Computed values

When AgCN in P6mm is calculated with optB86b-vdW (remark: doubtful: it relaxed to a cell whose proportions differ from the given one's by over 8%), the softest optical mode frequency at q = 0 (negative if unstable) is 158.7 cm^-1.

When GaFe in Pm3̄m is calculated with r2SCAN+rVV10, the average DOS within approximately ±0.2 eV of the Fermi level is 0.985 states/eV per atom, the mean magnitude of the group velocity on the Fermi surface is 3.661 10⁵ m/s, the spin polarisation of the electronic states near the Fermi level is -72.22 % and the largest single-site spin moment (m_max) is 2.400 μ_B.

When SrYZn in P4/nmm is calculated with AM05, the formation energy per atom is -0.1 eV/atom.

When InHf in P2₁/m is calculated with r2SCAN, the volume per atom is 22 Å³ per atom.

When Pd₂K₄SO₅ in Cm is calculated with r2SCAN, the volume per atom is 15 Å³ per atom.

When HfFeIrIn in F-43m is calculated with SCAN (remark: doubtful: the gap is so narrow that the bands may be crossed or inverted), the calculated lowest direct bandgap is 0.166 eV.

When Mn₂B in I4/mcm is calculated with r2SCAN, the lattice parameter along the a axis is 5.020 Å, the length of lattice vector c is 4.072 Å, the ρ_calc is 7.811 g/cm³, the mean nearest-neighbour (NN) spacing is 2.110 Å and the average nearest-neighbor distance around B (CN = 10) is 2.125 Å. Experiment gives it a = 5.148, c = 4.208 Å (CuAl2 type, X-ray diffraction) and a density of 7.2 g/cm³ (tetragonal, 298 K).

When VFeCoGa in F-43m is calculated with LDA, the net spin moment is 0.2 μB/atom.

When V₂YLaO₈ in I4̄m2 is calculated with PBEsol, the formation energy per atom is -3.1 eV/atom.

When Sn₃HfS₃Se₅ in P3m1 is calculated with LDA, the hole conductivity effective mass (directional harmonic mean) is 0.730 m₀.

When LaSr in P4/nmm is calculated with PBEsol, the average DOS within approximately ±0.2 eV of the Fermi level is 1.216 states/eV per atom, the G_VRH is 10.58 GPa, the Young's modulus E in the Hill approximation is 26.68 GPa, the second-order elastic constant C11 is 42.04 GPa, the second-order elastic constant C12 is -1.22 GPa and the second-order elastic constant C13 is 13.44 GPa.

We ran HSE06 on Al₂In₂P₃As in R3m ([0001] axis strained by +2%, remaining dimensions unchanged) and found that its calculated bandgap energy is 1.5 eV.

We ran LDA on Al₃Ta₄ in P6/mmm and found that its calculated bandgap energy is 0.0 eV.

We ran optB88-vdW on In₄ScLuS₈ in C2/m (remark: doubtful: it includes the strain energy of another functional's geometry) and found that its formation energy per atom is -1.2 eV/atom.

We ran r2SCAN+D3(BJ) on Ta3Pd2Zn in P4mm and found that its volume per atom is 16 Å³ per atom.

We ran r2SCAN on Ti2Co in I4/mcm and found that its ρ_calc is 5.817 g/cm³, its mean nearest-neighbour (NN) spacing is 2.515 Å, its lattice parameter along the a axis is 5.842 Å, its length of lattice vector c is 5.174 Å and its average distance from the Ti site to its 15 nearest neighbors is 2.938 Å.

When SnSiTe₃ in P3̄1m is calculated with rVV10, the average DOS within approximately ±0.4 eV of the Fermi level is 0.393 states/eV per atom.

We ran r2SCAN on SnBa₄GeSeS₇ in P1 and found that its average nearest-neighbor distance around Ge (CN = 4) is 2.254 Å.

We ran HISS on WNiB₂ in Pm and found that its volume per atom is 9 Å³ per atom.

We ran HSE06 on NbZrBa₂O₆ in Fm3̄m and found that its average DOS within approximately ±0.2 eV of the Fermi level is 0.174 states/eV per atom.

We ran LDA on Ir₂TaMg in P4/mmm (remark: doubtful: it includes the strain energy of another functional's geometry) and found that its formation energy per atom is -0.5 eV/atom.

We ran PET-OMat-S+D3(BJ) (machine-learned potential) on CaAgCsTe₂ in I4̄m2 and found that its softest optical mode frequency at q = 0 (negative if unstable) is 47.11 cm^-1.

When SnAuAg in F4̄3m is calculated with PBEsol, the average DOS within approximately ±0.2 eV of the Fermi level is 0.369 states/eV per atom, the mean magnitude of the group velocity on the Fermi surface is 11.12 10⁵ m/s, the G_VRH is 6.79 GPa, the Young's modulus E in the Hill approximation is 19.87 GPa, the second-order elastic constant C11 is 95.30 GPa and the second-order elastic constant C12 is 87.27 GPa.

When SnZr₂Mg in P4/mmm is calculated with PET-MAD-S 1.6 (machine-learned potential) (remark: without LO-TO splitting), the highest-frequency Γ mode without LO–TO splitting is 270 cm^-1.